PET-MAD-S 1.6 (machine-learned potential) run on AuAgIn4 [P4/mmm], (101) surface, 7.6 Å film finished: surface energy per unit area = 0.63 J m⁻²
PBEsol run on monoclinic Mn3Ir2Se8 [C2/m, no. 12] (remark: not the ground state) finished: cell volume per atom = 20.7 Å³/atom
r2SCAN+rVV10 run on hexagonal TiNi3Ge2 [P6_3/mmc, no. 194], tin-on-germanium substitution, substitution level 1/12 finished: density of states within about 0.4 eV of the Fermi energy = 0.678 states/eV per atom
PET-MAD-S 1.6+D3(BJ) (machine-learned potential) run on wurtzite-kesterite Cu2ZnSiS4, cadmium-on-copper substitution (site 2 of 2), substitution level 1/8 finished: substitution energy E_sub = 0.22 eV
PBEsol run on monoclinic ScVP2O8 [C2/m, no. 12], neutral native vanadium interstitial, periodic cell with 36 atoms finished: computed widest gap in the density of states around EF = 0.452 eV, computed electronic gap between occupied and empty levels = 0.000 eV
r2SCAN+SOC run on monoclinic La2Cd3Ga2 [C2/m, no. 12] (remark: doubtful: it includes the strain energy of another functional's geometry) finished: enthalpy of formation = -0.48 eV per atom
HSE06 run on tetragonal BeSiSb2 [I-42d, no. 122], germanium-on-silicon substitution, 25% Ge-doped finished: computed widest gap in the density of states around EF = 0.700 eV, computed electronic gap between occupied and empty levels = 0.700 eV
HSEsol run on tetragonal SrCuNiP2 [I-4m2, no. 119], (100) surface plane, 8.0 Å slab finished: vacuum work function = 3.57 eV
r2SCAN run on LaO, (110) film, about 10 Å thick, with Lu for the outermost La finished: density of states within about 0.2 eV of the Fermi energy = 0.595 states/eV per atom
PBEsol run on trigonal Ga7AlP4As4 [P3m1, no. 156], germanium-on-arsenic substitution (site 4 of 4), substitution level 1/12 finished: substitution energy E_sub = 1.14 eV
PBEsol run on hexagonal Ta2RuAl3 [P6_3/mmc, no. 194], (10-10) surface plane, 13.3 Å slab finished: vacuum work function = 4.15 eV
LDA run on pyrite-type MgO2, arsenic-on-magnesium substitution, substitution level 1/16 (remark: doubtful: the cell's symmetry or starting geometry may have kept it from a lower structure) finished: max. atomic spin moment ms = 0.109 Bohr magnetons